DFT results

HSE06 hybrid DFT run on Al2Se5 (No. 87) finished: volume = 25 Å^3/atom
MACE-MPA-0 (machine-learned potential) run on Ti2Na2RbCsO6 (No. 38) finished: bulk modulus B0 = 50 GPa
GGA-PBEsol run on MoLuO4Br (No. 2), +1.6% uniaxial strain along [001], other dimensions held finished: theoretical energy gap = 2.0 eV
HSE06 hybrid DFT run on Sn4Ge7Si (No. 156), -3% biaxial strain in the (0001) plane finished: mean density of states in a window of roughly ±0.4 eV centred on EF = 0.132 states/eV per atom, average in-plane normal stress (+ tensile, − compressive) = -4.184 GPa
MACE-MPA-0 (machine-learned potential) run on Ni4Cr (No. 87) (remark: without LO-TO splitting) finished: highest Γ-point phonon frequency = 247 cm-1
GGA-PBEsol run on AuSc3Y3Si2 (No. 189) finished: elastic stiffness c33 = 99.78 GPa, elastic stiffness c44 = 54.99 GPa, Poisson's ratio (Hill) = 0.328, polycrystalline longitudinal sound velocity = 4.746 km/s, S-wave velocity of the polycrystalline material = 2.400 km/s, elastic Debye temperature θD = 284.3 K
GGA-PBEsol run on Mn4Cs2Se3S (No. 38) (remark: not the ground state; without LO-TO splitting) finished: highest Γ-point phonon frequency = 378 cm-1
MACE-MPA-0 (machine-learned potential) run on AgPdSc4 (No. 65) (remark: without LO-TO splitting) finished: highest Γ-point phonon frequency = 175 cm-1
DFT-LDA run on Pb2SSe (I-42d) (remark: without LO-TO splitting) finished: highest Γ-point phonon frequency = 190 cm-1
GGA-PBEsol run on Cs3Na3P2 (R-3m) finished: wavenumber of the lowest-lying optical phonon at the Brillouin zone centre (negative if imaginary) = 17.68 cm-1
HSE06+D3(BJ) run on ReNbS3Se (No. 156) (remark: without LO-TO splitting) finished: highest Γ-point phonon frequency = 442 cm-1
GGA-PBEsol run on Ga3AgBa (No. 42) finished: mean density of states in a window of roughly ±0.4 eV centred on EF = 0.436 states/eV per atom
HSE06 hybrid DFT run on Si3Ge5 (R3m) (remark: doubtful: it includes the strain energy of another functional's geometry) finished: heat of formation = 0.0 eV atom⁻¹
GGA-PBEsol run on Li3PSSe3 (No. 8) finished: heat of formation = -0.8 eV atom⁻¹
r2SCAN meta-GGA run on CuLaMgP2 (No. 156) finished: elastic Debye temperature θD = 382.4 K
HSE06+BSE run on YNaAs2O7 (No. 5), +1% uniaxial strain along [100] finished: electron–hole binding energy of the lowest direct excitonic state = 1.210 eV, lowest bright exciton energy = 4.674 eV, RI at 589 nm (incl. excitons) = 1.805